Ag1 S3 Ta1 (space group Cmcm), n-type carriers by r2SCAN+SOC (remark: The undoped crystal's own electrons and holes change the coefficient by 10 μV/K or more up to 10¹⁹ per cm³ at 300 K, up to 10²⁰ at 600 K and up to 10²⁰ at 900 K, and the second set's often at heavier doping and lower temperature too. Those values, of which some even have their sign reversed, hang on the gap, and on giving electrons and holes the same relaxation time. r2SCAN usually makes a gap too narrow. HSE06 gives these bands a gap of 0.41 eV) => absolute Seebeck coefficient S(T = 600 K) at doping level N = 1e+18 cm⁻³ 25 μV K⁻¹, absolute Seebeck coefficient S(T = 600 K) at doping level N = 1e+19 cm⁻³ -10 μV K⁻¹, absolute Seebeck coefficient S(T = 600 K) at doping level N = 1e+20 cm⁻³ -117 μV K⁻¹, absolute Seebeck coefficient S(T = 600 K) at doping level N = 1e+21 cm⁻³ -54 μV K⁻¹
As1 Se2 (space group C2/m), hole carriers by HSE06+SOC => absolute Seebeck coefficient S(T = 600 K) at doping level N = 1e+18 cm⁻³ 663 μV K⁻¹, absolute Seebeck coefficient S(T = 600 K) at doping level N = 1e+19 cm⁻³ 465 μV K⁻¹, absolute Seebeck coefficient S(T = 600 K) at doping level N = 1e+20 cm⁻³ 270 μV K⁻¹, absolute Seebeck coefficient S(T = 600 K) at doping level N = 1e+21 cm⁻³ 100 μV K⁻¹
B1 Bi1 S4 Sn1 (space group P2_1), hole carriers by HSE06+SOC => absolute Seebeck coefficient S(T = 600 K) at doping level N = 1e+18 cm⁻³ 640 μV K⁻¹, absolute Seebeck coefficient S(T = 600 K) at doping level N = 1e+19 cm⁻³ 442 μV K⁻¹, absolute Seebeck coefficient S(T = 600 K) at doping level N = 1e+20 cm⁻³ 245 μV K⁻¹, absolute Seebeck coefficient S(T = 600 K) at doping level N = 1e+21 cm⁻³ 69 μV K⁻¹
TlBSe3 (space group Cc), holes by HSE06+SOC => absolute Seebeck coefficient S(T = 600 K) at doping level N = 1e+18 cm⁻³ 618 μV K⁻¹, absolute Seebeck coefficient S(T = 600 K) at doping level N = 1e+19 cm⁻³ 420 μV K⁻¹, absolute Seebeck coefficient S(T = 600 K) at doping level N = 1e+20 cm⁻³ 228 μV K⁻¹, absolute Seebeck coefficient S(T = 600 K) at doping level N = 1e+21 cm⁻³ 73 μV K⁻¹
Ca2MgMoN4 (space group Pmn21), electrons by HSE06+SOC => absolute Seebeck coefficient S(T = 600 K) at doping level N = 1e+18 cm⁻³ -728 μV K⁻¹, absolute Seebeck coefficient S(T = 600 K) at doping level N = 1e+19 cm⁻³ -530 μV K⁻¹, absolute Seebeck coefficient S(T = 600 K) at doping level N = 1e+20 cm⁻³ -333 μV K⁻¹, absolute Seebeck coefficient S(T = 600 K) at doping level N = 1e+21 cm⁻³ -145 μV K⁻¹
Ba2AuAs (space group Fm-3m), holes by r2SCAN+SOC (remark: The undoped crystal's own electrons and holes change the coefficient by 10 μV/K or more up to 10¹⁸ per cm³ at 600 K and up to 10¹⁹ at 900 K, and the second set's often at heavier doping and lower temperature too. Those values hang on the gap, and on giving electrons and holes the same relaxation time. r2SCAN usually makes a gap too narrow. HSE06 gives these bands a gap of 0.86 eV) => absolute Seebeck coefficient S(T = 600 K) at doping level N = 1e+18 cm⁻³ 653 μV K⁻¹, absolute Seebeck coefficient S(T = 600 K) at doping level N = 1e+19 cm⁻³ 468 μV K⁻¹, absolute Seebeck coefficient S(T = 600 K) at doping level N = 1e+20 cm⁻³ 279 μV K⁻¹, absolute Seebeck coefficient S(T = 600 K) at doping level N = 1e+21 cm⁻³ 127 μV K⁻¹
fluorite zirconium dioxide, hole carriers by r2SCAN+SOC => absolute Seebeck coefficient S(T = 600 K) at doping level N = 1e+18 cm⁻³ 722 μV K⁻¹, absolute Seebeck coefficient S(T = 600 K) at doping level N = 1e+19 cm⁻³ 524 μV K⁻¹, absolute Seebeck coefficient S(T = 600 K) at doping level N = 1e+20 cm⁻³ 328 μV K⁻¹, absolute Seebeck coefficient S(T = 600 K) at doping level N = 1e+21 cm⁻³ 150 μV K⁻¹
O12 Rh2 Se4 Sr1 (space group P2/m), hole carriers by r2SCAN+SOC => absolute Seebeck coefficient S(T = 600 K) at doping level N = 1e+18 cm⁻³ 746 μV K⁻¹, absolute Seebeck coefficient S(T = 600 K) at doping level N = 1e+19 cm⁻³ 548 μV K⁻¹, absolute Seebeck coefficient S(T = 600 K) at doping level N = 1e+20 cm⁻³ 349 μV K⁻¹, absolute Seebeck coefficient S(T = 600 K) at doping level N = 1e+21 cm⁻³ 148 μV K⁻¹
2H-WS2 (space group P63/mmc), electrons by HSE06+SOC => absolute Seebeck coefficient S(T = 600 K) at doping level N = 1e+18 cm⁻³ -689 μV K⁻¹, absolute Seebeck coefficient S(T = 600 K) at doping level N = 1e+19 cm⁻³ -491 μV K⁻¹, absolute Seebeck coefficient S(T = 600 K) at doping level N = 1e+20 cm⁻³ -298 μV K⁻¹, absolute Seebeck coefficient S(T = 600 K) at doping level N = 1e+21 cm⁻³ -127 μV K⁻¹
Cd3 Mg1 Te4 (space group Amm2), n-type carriers by HSE06+SOC => absolute Seebeck coefficient S(T = 600 K) at doping level N = 1e+18 cm⁻³ -318 μV K⁻¹, absolute Seebeck coefficient S(T = 600 K) at doping level N = 1e+19 cm⁻³ -142 μV K⁻¹, absolute Seebeck coefficient S(T = 600 K) at doping level N = 1e+20 cm⁻³ -44 μV K⁻¹
Au3 Sb4 Y3 (space group I-43d), n-type carriers by r2SCAN+SOC (remark: The undoped crystal's own electrons and holes change the coefficient by 10 μV/K or more up to 10¹⁸ per cm³ at 600 K and up to 10¹⁹ at 900 K, and the second set's often at heavier doping and lower temperature too. Those values hang on the gap, and on giving electrons and holes the same relaxation time. r2SCAN usually makes a gap too narrow. HSE06 gives these bands a gap of 0.86 eV) => absolute Seebeck coefficient S(T = 600 K) at doping level N = 1e+18 cm⁻³ -551 μV K⁻¹, absolute Seebeck coefficient S(T = 600 K) at doping level N = 1e+19 cm⁻³ -367 μV K⁻¹, absolute Seebeck coefficient S(T = 600 K) at doping level N = 1e+20 cm⁻³ -196 μV K⁻¹, absolute Seebeck coefficient S(T = 600 K) at doping level N = 1e+21 cm⁻³ -57 μV K⁻¹
ZrOTe (space group P4/nmm), holes by HSE06+SOC => absolute Seebeck coefficient S(T = 600 K) at doping level N = 1e+18 cm⁻³ 557 μV K⁻¹, absolute Seebeck coefficient S(T = 600 K) at doping level N = 1e+19 cm⁻³ 364 μV K⁻¹, absolute Seebeck coefficient S(T = 600 K) at doping level N = 1e+20 cm⁻³ 205 μV K⁻¹, absolute Seebeck coefficient S(T = 600 K) at doping level N = 1e+21 cm⁻³ 94 μV K⁻¹